DFT results

[DFT-PBE] PbGeSi4C4Sn2 in Cm: density of states N(E) averaged over approximately EF ± 0.4 eV = 0.182 states/eV per atom
[DFT (LDA)] matlockite-type SrFCl: harmonic mean of the directional hole effective masses = 1.333 m₀
[DFT (r2SCAN)] magnesium zirconium oxide (Mg2ZrO4) in I-42d: CBM effective mass = 0.46 m₀
[DFT (r2SCAN)] niobium subcarbide, slab cut parallel to the (10-10) plane, ~8 Å thick: electron work function = 3.26 eV